HSE06 run on orthorhombic BBaBiO₄ (101) surface [Pnma, orthorhombic], top layer 2 O, then O, from the bulk band edges finished: ionization potential (IP) = 6.59 eV
HSE06 run on ScAl3C3 [P63/mmc], (10-10) surface, ending in Al2C (out of Al3C3) over AlC2 (out of Al3C3) and 2 Sc, from the bulk band edges finished: ionization potential (IP) = 4.14 eV